First-principles data

VASP (PBEsol, Makov-Payne) run on threefold vacancy in polar HfO2 at Δμ(O) = −4 eV finished: depth of the first electron = 1.85 eV, relaxation energy of the first electron = 1.01 eV, binding energy = 0.000 eV